First-principles data

formula	symmetry	functional	average volume per atom [Å3/atom]
Zr2RhAl3	R-3m	r²SCAN	17
triclinic CsSnS$_3$	#2	rev-vdW-DF2	30
orthorhombic Na$_2$SnCl$_6$	#58	HSE	29
monoclinic KCaSiO$_3$(OH)	#4	r2SCANh	13